Simulation summary

Within r2SCAN+rVV10, the reaction Ti(NMe2)4 → Ti(NMe2)3* + NMe2* (dissociative adsorption) on Cu(100) clean surface (1.01 nm² supercell) (remark: crowded by its periodic images) is found to have a d(Ti–N) at the TS (bond cleaved) of 2.69 Å and a minimum possible magnitude of the imaginary frequency at the saddle point of 93 cm^-1.